First-principles data

compound & symmetry & case & method & remark & result \\
\hline
α-molybdenum ditelluride & - & interstitial lithium atom & DD-RSH-CAM & a lower state may be missing; a less sure level; this method missed its lab check & (+1/0) defect level above the top of the valence band 0.90 eV; (+1/0) defect level below the bottom of the conduction band 0.24 eV \\
wurtzite zinc oxide & - & phosphorus substituting for oxygen & DD-RSH-CAM & the host's gap may be too wide; this method missed its lab check & (+5/+3) defect level above the top of the valence band 2.53 eV; (+5/+3) defect level below the bottom of the conduction band 1.41 eV; (+3/0) defect level above the top of the valence band 2.74 eV; (+3/0) defect level below the bottom of the conduction band 1.20 eV \\
AlInP$_2$ & P-4m2 & fluorine substituting for phosphorus & DD-RSH-CAM & - & (+2/0) defect level above the top of the valence band 0.74 eV; (+2/0) defect level below the bottom of the conduction band 1.63 eV \\
IGZO & P2/m & complex formed by a gallium vacancy and tin substituting for gallium, ordered cations, spin moment of 1 μB in the +1 charge state and 2 μB in the 0 charge state, with the +1 state in a metastable geometry & DD-r2SCAN & may be a broken-symmetry spin state; one charge is never the lowest (negative U); the spin is unsure & (+1/0) defect level above the top of the valence band 1.33 eV; (+1/0) defect level below the bottom of the conduction band 2.75 eV \\
Ta3N5 & Cmcm & Pt on Ta's site, on the 8f site with 6 N neighbours at a mean 2.09 Å & DD-RSH-CAM & spin-orbit coupling matters here, and is left out; less sure for a partly filled d or f shell & (+3/−1) defect level above the top of the valence band 1.12 eV; (+3/−1) defect level below the bottom of the conduction band 1.19 eV \\
alpha-quartz silica & - & complex formed by an oxygen interstitial and zirconium substituting for silicon, total magnetic moment 1 μB for q = +1 and 0 μB for q = 0 & DFT-r2SCAN & it has rearranged away from the named sites; this method missed its lab check & (+1/0) defect level above the top of the valence band 0.73 eV; (+1/0) defect level below the bottom of the conduction band 5.87 eV \\
h-boron nitride & P6$_3$/mmc & boron vacancy, net magnetization 1 μB (q = -2), 0 μB (q = -3), metastable geometry for q = -3 & DFT-r2SCAN & an unsure charge correction; this method missed its lab check & (−2/−3) defect level above the top of the valence band 4.56 eV; (−2/−3) defect level below the bottom of the conduction band 0.23 eV \\
wurtzite beryllium oxide & P6$_3$mc & complex formed by an oxygen vacancy and lithium substituting for beryllium, most favourable atomic arrangement for each defect charge & DFT-HSE06 & not checked against measurements & (+1/0) defect level above the top of the valence band 4.58 eV; rate of change with pressure of E$_T$ − E$_V$ for the (+1/0) level -18 meV/GPa; pressure coefficient of the energy separation from the (+1/0) level up to the CBM 68 meV/GPa \\
α-alumina & R-3c & complex formed by hafnium substituting for aluminum and carbon substituting for oxygen, most favourable atomic arrangement for each defect charge & DD-r2SCAN & not checked against measurements & (0/−1) defect level above the top of the valence band 5.87 eV; rate of change with pressure of E$_T$ − E$_V$ for the (0/-1) level 12 meV/GPa; pressure coefficient of the energy separation from the (0/-1) level up to the CBM 38 meV/GPa \\
Al$_8$SbAs$_7$ & F-43m & interstitial fluorine atom, alloy with ordered site occupancies & DD-RSH-CAM & a lower state may be missing; may be too deep; a less sure level; this method missed its lab check & (+1/0) defect level above the top of the valence band 0.19 eV; (+1/0) defect level below the bottom of the conduction band 1.60 eV; (0/−1) defect level above the top of the valence band 0.46 eV; (0/−1) defect level below the bottom of the conduction band 1.33 eV \\
Bi3SbTe6 & R-3m & interstitial Cr, an ordered alloy & r2SCAN+rVV10 with HSE06 band edges & a lower state may be missing; spin-orbit coupling matters here, and is left out; less sure for a partly filled d or f shell; a charge may not be stable; this method missed its lab check & (+3/+2) defect level above the top of the valence band 0.06 eV; (+3/+2) defect level below the bottom of the conduction band 0.64 eV; (+2/+1) defect level above the top of the valence band 0.29 eV; (+2/+1) defect level below the bottom of the conduction band 0.41 eV \\
interstitially incorporated Pt in amorphous Si$_2$N$_2$O & - & averaged over cells with only the lowest-energy site of each counted & DD-PBE0 on r2SCAN geometries & not checked against measurements; a learned potential made the glass; the guest binds to a flaw of the glass in some cells; charge or spin leaves the guest in some cells; inside a band & (+3/+2) defect level above the top of the valence band -0.54 eV \\